Simulation summary

Within r2SCAN meta-GGA, RbNa(O2)2 [P-1] is found to have a mean Bader basin volume (Rb) of 24.8 Å³, a mean Bader basin volume (Na) of 8.9 Å³ and a mean Bader basin volume (O) of 16.8 Å³.
Within r2SCAN meta-GGA, Eu(CO3)F [C2] is found to have a mean Bader basin volume (Eu) of 14.6 Å³, a mean Bader basin volume (C) of 2.9 Å³, a mean Bader basin volume (O) of 13.1 Å³ and a mean Bader basin volume (F) of 12.2 Å³.
La8Ir3AsTe4 [R-3m] was studied in r2SCAN+rVV10, where its mean Bader basin volume (La) equals 23.0 Å³, its mean Bader basin volume (Ir) equals 34.2 Å³, its mean Bader basin volume (As) equals 34.2 Å³ and its mean Bader basin volume (Te) equals 42.0 Å³.
Within r2SCAN meta-GGA, the yttrium americium sulfide Y3AmS6 [P21/m] is found to have a mean Bader basin volume (Y) of 14.5 Å³, a mean Bader basin volume (Am) of 20.1 Å³ and a mean Bader basin volume (S) of 28.8 Å³.
Within r2SCAN+rVV10, intermetallic Li4Ba2TlBi3 [P-4m2] is found to have a mean Bader basin volume (Li) of 4.0 Å³, a mean Bader basin volume (Ba) of 30.5 Å³, a mean Bader basin volume (Tl) of 38.9 Å³ and a mean Bader basin volume (Bi) of 54.3 Å³.
SnAs4Te7 [P-3m1] was studied in r2SCAN+rVV10, where its mean Bader basin volume (Sn) equals 24.1 Å³, its mean Bader basin volume (As) equals 20.9 Å³ and its mean Bader basin volume (Te) equals 33.7 Å³.
Within r2SCAN meta-GGA, intermetallic La7Pt2In2 [Imm2] is found to have a mean Bader basin volume (La) of 28.8 Å³, a mean Bader basin volume (Pt) of 35.1 Å³ and a mean Bader basin volume (In) of 42.2 Å³.
Within r2SCAN meta-GGA, intermetallic NiAl4 [C2/c] is found to have a mean Bader basin volume (Ni) of 27.9 Å³ and a mean Bader basin volume (Al) of 11.6 Å³.
Within r2SCAN+rVV10, C11H15N5O6 [P21] is found to have a mean Bader basin volume (C) of 7.6 Å³, a mean Bader basin volume (H) of 4.2 Å³, a mean Bader basin volume (O) of 16.1 Å³ and a mean Bader basin volume (N) of 13.5 Å³.
Within r2SCAN+U, Ca2YMoO6 [P21/c] is found to have a mean Bader basin volume (Ca) of 11.9 Å³, a mean Bader basin volume (Y) of 12.1 Å³, a mean Bader basin volume (Mo) of 9.3 Å³ and a mean Bader basin volume (O) of 14.0 Å³.
Within r2SCAN+U, Co2Mn3Cr(PO4)6 [P1] is found to have a mean Bader basin volume (Co) of 10.7 Å³, a mean Bader basin volume (Mn) of 6.9 Å³, a mean Bader basin volume (Cr) of 7.5 Å³, a mean Bader basin volume (P) of 2.8 Å³ and a mean Bader basin volume (O) of 14.6 Å³.
Sc4AsS3 [Cmmm] was studied in r2SCAN meta-GGA, where its mean Bader basin volume (Sc) equals 10.8 Å³, its mean Bader basin volume (As) equals 28.3 Å³ and its mean Bader basin volume (S) equals 25.2 Å³.
Tl2PaCl6 [P21/c] was studied in r2SCAN+rVV10, where its mean Bader basin volume (Tl) equals 31.4 Å³, its mean Bader basin volume (Pa) equals 19.1 Å³ and its mean Bader basin volume (Cl) equals 31.7 Å³.
Within r2SCAN meta-GGA, intermetallic Sr2MgZn5 [Cmcm] is found to have a mean Bader basin volume (Sr) of 20.7 Å³, a mean Bader basin volume (Mg) of 19.0 Å³ and a mean Bader basin volume (Zn) of 24.7 Å³.
Within r2SCAN meta-GGA, TiGeO4 [I-4m2] is found to have a mean Bader basin volume (Ti) of 7.0 Å³, a mean Bader basin volume (Ge) of 6.2 Å³ and a mean Bader basin volume (O) of 13.2 Å³.
the strontium vanadium nitride SrVN2 [P21/c] was studied in r2SCAN meta-GGA, where its mean Bader basin volume (Sr) equals 17.8 Å³, its mean Bader basin volume (V) equals 9.1 Å³ and its mean Bader basin volume (N) equals 16.5 Å³.
Within r2SCAN meta-GGA, intermetallic CaFeAl3 [Pm-3m] is found to have a mean Bader basin volume (Ca) of 14.5 Å³, a mean Bader basin volume (Fe) of 37.8 Å³ and a mean Bader basin volume (Al) of 13.9 Å³.
NaPH [P1] was studied in r2SCAN meta-GGA, where its mean Bader basin volume (Na) equals 10.5 Å³, its mean Bader basin volume (P) equals 34.8 Å³ and its mean Bader basin volume (H) equals 11.5 Å³.
intermetallic Ta2Fe3Ir [P63/mmc] was studied in r2SCAN meta-GGA, where its mean Bader basin volume (Ta) equals 14.7 Å³, its mean Bader basin volume (Fe) equals 11.8 Å³ and its mean Bader basin volume (Ir) equals 19.6 Å³.
Within r2SCAN+rVV10, CuTe2Se2 [C2/c] is found to have a mean Bader basin volume (Cu) of 15.2 Å³, a mean Bader basin volume (Te) of 29.4 Å³ and a mean Bader basin volume (Se) of 27.9 Å³.
intermetallic Sr4ZnSn8 [Pmm2] was studied in r2SCAN meta-GGA, where its mean Bader basin volume (Sr) equals 21.1 Å³, its mean Bader basin volume (Zn) equals 20.3 Å³ and its mean Bader basin volume (Sn) equals 37.7 Å³.
intermetallic Nb2Mn3Ir [C2/m] was studied in r2SCAN meta-GGA, where its mean Bader basin volume (Nb) equals 15.5 Å³, its mean Bader basin volume (Mn) equals 12.6 Å³ and its mean Bader basin volume (Ir) equals 21.2 Å³.
CrAl7 [Fm-3m] was studied in r2SCAN meta-GGA, where its mean Bader basin volume (Cr) equals 15.3 Å³ and its mean Bader basin volume (Al) equals 15.6 Å³.
the barium bismuth cobalt oxide Ba2BiCoO5 [Cmc21] was studied in r2SCAN+U, where its mean Bader basin volume (Ba) equals 23.9 Å³, its mean Bader basin volume (Bi) equals 19.9 Å³, its mean Bader basin volume (Co) equals 10.9 Å³ and its mean Bader basin volume (O) equals 15.6 Å³.